DFT results

crystal	theory	remark	result
CH3NC adsorbate on Ni(111)	r2SCAN+rVV10//rev-vdW-DF2	the same calculation in rev-vdW-DF2 missed its lab check	formation energy relative to CH4(g), NH3(g) and H2(g) 2.66 eV
adsorbed SiH on Ni/Si-terminated NiSi(111)	rev-vdW-DF2	this method missed its lab check	energy of formation from SiH4(g) and H2(g) -1.02 eV